trigonal Co$_2$GaGe$_2$ in P-3m1 / BLYP / N(E) within ~0.2 eV of E$_F$ 0.391 states/eV per atom
cubic SrCa$_3$Ag in Pm-3m / r²SCAN+rVV10 (remark: doubtful) / N(E) within ~0.2 eV of E$_F$ 1.074 states/eV per atom
La2TiNbGe2 in P-4m2, on the lattice of Y2TiNbGe2 / HISS / N(E) within ~0.2 eV of E$_F$ 0.593 states/eV per atom
rhombohedral CoCrF$_6$ in R-3 / MVS (remark: not the ground state) / N(E) within ~0.2 eV of E$_F$ 1.333 states/eV per atom / spin polarization near the Fermi level 1.90 % / largest atomic spin magnetic moment 3.196 μB
tetragonal CaAgCuSi$_2$ in I-4m2, 6 GPa / r²SCAN-L / N(E) within ~0.2 eV of E$_F$ 0.271 states/eV per atom
orthorhombic Y$_2$Au$_2$Ga in Cmmm / WC / N(E) within ~0.2 eV of E$_F$ 0.621 states/eV per atom
tetragonal MoRu$_2$RhAl$_2$ in P4mm / GGA-PBEsol / N(E) within ~0.2 eV of E$_F$ 0.569 states/eV per atom / Voigt–Reuss–Hill shear modulus 112.6 GPa / Young's modulus (Voigt–Reuss–Hill average) 292.6 GPa / second-order elastic constant C$_{11}$ 391.3 GPa / second-order elastic constant C$_{12}$ 125.4 GPa / second-order elastic constant C$_{13}$ 213.1 GPa
CaZnAgIn in F-43m / optB86b-vdW / N(E) within ~0.2 eV of E$_F$ 0.341 states/eV per atom / ⟨v$_F$⟩ 8.773 10⁵ m/s
Cu2SnSiP4 in I-4 / HSE06 hybrid DFT / N(E) within ~0.2 eV of E$_F$ 0.409 states/eV per atom
BaMn2Sn2 in I4/mmm / HSE06 hybrid DFT / N(E) within ~0.2 eV of E$_F$ 0.123 states/eV per atom / largest atomic spin magnetic moment 4.541 μB
cubic iron monosilicide in Pm-3m / HSE12s (remark: doubtful: the average over energy may be far from the value at the Fermi level itself, and can even change the other way) / N(E) within ~0.2 eV of E$_F$ 0.051 states/eV per atom
Cr3Si-type V$_3$Ge / DFT-LDA / N(E) within ~0.2 eV of E$_F$ 1.581 states/eV per atom
hexagonal Hf$_2$GeN in P6$_3$/mmc, (0001)-plane biaxial strain: +2.4%, cell clamped out of plane / r2SCAN meta-GGA / N(E) within ~0.2 eV of E$_F$ 0.372 states/eV per atom / strain energy per atom 19.30 meV per atom / average in-plane stress (σ$_{xx}$ + σ$_{yy}$)/2 (tensile > 0) 8.084 GPa
tetragonal RhZn$_2$Ga in P4/mmm, in the unit cell of RhCu$_2$Ga / SCAN / N(E) within ~0.2 eV of E$_F$ 0.339 states/eV per atom / ⟨v$_F$⟩ 8.571 10⁵ m/s
Ba2ZnCd in Fm-3m / MS1 / N(E) within ~0.2 eV of E$_F$ 0.740 states/eV per atom / ⟨v$_F$⟩ 4.996 10⁵ m/s
orthorhombic TiPt$_5$ in Cmmm / AM05 / N(E) within ~0.2 eV of E$_F$ 0.836 states/eV per atom